Calculated properties

Calculations on a free-standing (101) slab of tetragonal (P42/nmc) ZrO<sub>2</sub> with 5 cation layers (indexed on a 3.6 × 3.6 × 5.2 Å cell, with 5 H2O taken up on each face per 45 Å² cell) with r2SCAN on r2SCAN+rVV10 geometries (remark: not checked against measurements; some molecules are loosely bound and turn easily; sensitive to the arrangement of H) yield a magnitude of the difference between its faces' vacuum levels of 1.21 eV.
Calculations on a free-standing (001) film of 6 cation layers cut from tetragonal (P42/nmc) HfO2 (indexed on a 3.6 × 3.6 × 5.2 Å cell, with 1 NH3 taken up on each face per 25 Å² cell) with LDA on r2SCAN+rVV10 geometries (remark: not checked against measurements; the film left that phase as it relaxed, and what it became depends on the search; sensitive to the arrangement of H) yield a magnitude of the difference between its faces' vacuum levels of 0.01 eV.